Calculated properties

crystal & functional & remark & result \\
\hline
t-ZrO2 (100) grown on orthorhombic MgGeN2 (010) & r2SCAN+rVV10 & - & work of separation 1.71 J m⁻²; shortest nearest-neighbour distance across the interface 1.86 angstrom; interface dipole barrier -1.48 eV \\
monoclinic Ga2O3 (100) grown on antiferroelectric PbZrO3 (001) & r2SCAN+rVV10 & - & work of separation 1.68 J m⁻²; shortest nearest-neighbour distance across the interface 1.96 angstrom; interface dipole barrier 1.17 eV \\
P-1 Te3SeO8(001) on C2/c Y2SiO5(20-1) & r2SCAN+rVV10 & - & work of separation 0.79 J m⁻²; shortest nearest-neighbour distance across the interface 2.16 angstrom; interface dipole barrier -0.16 eV \\
orthorhombic AuSn4 (010) grown on tetragonal BaTiO3 (100) & r2SCAN+rVV10 & this method failed a lab check: work of separation & work of separation 0.66 J m⁻² \\
monoclinic SrSiO3 (10-1) grown on trigonal CaMg2N2 (10-11) & r2SCAN+rVV10 & - & work of separation 0.69 J m⁻²; shortest nearest-neighbour distance across the interface 2.18 angstrom; interface dipole barrier -0.01 eV \\
Ag (001)/Ti-ended 211 MAX-structured Ti2SC (0001) interface & r2SCAN+rVV10 & - & work of separation 3.28 J m⁻²; metal–substrate work of adhesion Wa (not exceeding 2σ_metal) 2.59 J m⁻²; wetting angle θ 0 °; equilibrium interfacial distance d0 2.31 angstrom \\
cubic Fe (110) grown on 4H SiC (10-10) & r2SCAN+rVV10 & this method failed a lab check: work of separation & work of separation 3.86 J m⁻² \\
tetragonal CuGaSe2 (103) grown on orthorhombic Ag2O3 (010) & r2SCAN+rVV10 & - & work of separation 2.88 J m⁻²; shortest nearest-neighbour distance across the interface 1.70 angstrom; interface dipole barrier -0.52 eV \\
hexagonal Ho (0001) grown on cubic Mo3Ga (111) & r2SCAN+rVV10 & - & work of separation 3.81 J m⁻²; shortest nearest-neighbour distance across the interface 2.92 angstrom; work function of Ho minus that of Mo3Ga -0.59 eV \\
Mg(0001) on TiO2-ended SrTiO3(001) (cubic perovskite structure) & r2SCAN+rVV10 & this method failed its lab check & work of separation 1.13 J m⁻²; metal–substrate work of adhesion Wa (not exceeding 2σ_metal) 1.13 J m⁻²; wetting angle θ 45 ° \\
tetragonal La2O2Te (101) grown on InSe (0001) [P-6m2] & r2SCAN+rVV10 & - & work of separation 0.36 J m⁻²; shortest nearest-neighbour distance across the interface 3.29 angstrom; interface dipole barrier -1.35 eV \\
I-42d ZnGeAs2(100) on I-42d SiO2(001) & r2SCAN+rVV10 & - & work of separation 0.95 J m⁻²; shortest nearest-neighbour distance across the interface 1.91 angstrom; interface dipole barrier -1.97 eV \\
B1 HoAs (100) grown on orthorhombic Zn2SnO4 (010) [spinel (110)] & r2SCAN+rVV10 & this method failed a lab check: work of separation & work of separation 1.66 J m⁻² \\
pyrite-type PdAs2 (111) grown on orthorhombic Sr2Ge (001) & r2SCAN+rVV10 & this method failed a lab check: work of separation & work of separation 1.91 J m⁻² \\
Fm-3m ErSb(100) on Immm RbO(001) & r2SCAN+rVV10 & this method failed a lab check: work of separation & work of separation 0.35 J m⁻² \\
cubic LaAlO3 (110) grown on rhombohedral GeSb2Te4 (0001) & r2SCAN+rVV10 & - & work of separation 0.37 J m⁻²; shortest nearest-neighbour distance across the interface 3.18 angstrom; interface dipole barrier 0.08 eV \\
cubic SiGe (110) grown on α-CaF2 (110) & r2SCAN+rVV10 & - & work of separation 0.82 J m⁻²; shortest nearest-neighbour distance across the interface 1.79 angstrom; interface dipole barrier 3.73 eV \\
B1 ThSe (100) grown on zircon-type HfSiO4 (110) & r2SCAN+rVV10 & this method failed a lab check: work of separation & work of separation 1.14 J m⁻² \\
zircon GdVO4 (100) grown on cubic PbTe (110) & r2SCAN+rVV10 & - & work of separation 0.74 J m⁻²; shortest nearest-neighbour distance across the interface 2.39 angstrom; interface dipole barrier 0.09 eV \\
cubic FeS2 (100) grown on tetragonal BaWO4 (001) & r2SCAN+rVV10 & - & work of separation 1.18 J m⁻²; shortest nearest-neighbour distance across the interface 2.10 angstrom; interface dipole barrier 1.07 eV \\
hexagonal NbSi2 (10-11) grown on H-phase Ti2AlN (0001) & r2SCAN+rVV10 & - & work of separation 4.48 J m⁻²; shortest nearest-neighbour distance across the interface 2.39 angstrom; work function of NbSi2 minus that of Ti2AlN 0.21 eV \\
cubic LuS (100) grown on cubic ZrB12 (100) & r2SCAN+rVV10 & - & work of separation 2.84 J m⁻²; shortest nearest-neighbour distance across the interface 2.50 angstrom; work function of LuS minus that of ZrB12 -2.39 eV \\
orthorhombic CuTe (001) grown on cubic HfO2 (111) & r2SCAN+rVV10 & this method failed a lab check: work of separation & work of separation 0.36 J m⁻² \\
R-3m KLaTe2(0001) on C2/c Nb2O5(100) & r2SCAN+rVV10 & - & work of separation 0.28 J m⁻²; shortest nearest-neighbour distance across the interface 2.70 angstrom; interface dipole barrier -1.88 eV \\